gaseous RhF(NH2), name: amidofluororhodium
functional: ωB97X-D3(BJ)
remark: a ground state's spin is unsure
Rh-F distance: 1.884 Å
Rh-N distance: 1.912 Å
F-Rh-N angle: 172 degrees